α-cristobalite SiO2(101) with 4.9 single silanols per nm², C atom (in C13H17HfO4; bonded to H, 2 C and Hf; C-C 1.48 to 1.54 Å, C-Hf 2.29 Å) of the adsorbed product of the step O-Hf(MeCp)2(OMe)* + O3 → O-Hf(MeCp)(OMe)(MeCpO3)* (earlier: Hf(MeCp)2Me(OMe) binds at O-H and loses Me as CH4), coverage 0.61 per nm² by r2SCAN ΔSCF on r2SCAN+rVV10 geometries (remark: its lab check passed, but had no case like this; the product may have lower forms) → C 1s BE (vs. E<sub>vac</sub> of the adsorbate-free surface, one-point calibration to experiment) 289.20 eV
clean Ir(111), C atom (bonded to 3 H and N; one of 10 alike) of intact adsorbed Ta(NMe2)5, coverage 0.98 × 10¹⁴ cm⁻² by RPBE ΔSCF on r2SCAN+rVV10 geometries (remark: its lab check passed, but had no case like this; partly dissociated, with a bond stretched by over 18%; the hole is probably overscreened in this small cell; a charge-transfer final state, so the main line may lie higher) → C 1s core-level binding energy (CLBE, Fermi-level reference, aligned to one measured peak) 285.62 eV
clean Ru(0001), C atom (in C4H9S; bonded to 3 H and C) of reacted BuSH (split into C4H9S (on Ru) and H (on Ru)), coverage 0.99 × 10¹⁴ cm⁻² by PBEsol ΔSCF on r2SCAN+rVV10 geometries (remark: its lab check passed, but had no case like this; other products may be lower) → C 1s core-level binding energy (CLBE, Fermi-level reference, aligned to one measured peak) 284.46 eV
amorphous Al<sub>2</sub>O<sub>3</sub> bearing 7.2 OH groups per square nanometer, C atom (bonded to 2 H and 2 C; one of 2 alike) of intact adsorbed trimethyl(pyrrolidino)silane, coverage 0.90 × 10¹⁴ cm⁻² by PBEsol ΔSCF on r2SCAN+rVV10 geometries (remark: its lab check passed, but had no case like this; one small patch, and a learned potential made the glass; the surface is metastable, as it has a lower form; a bond of the surface opens) → C 1s BE (vs. E<sub>vac</sub> of the adsorbate-free surface, one-point calibration to experiment) 290.59 eV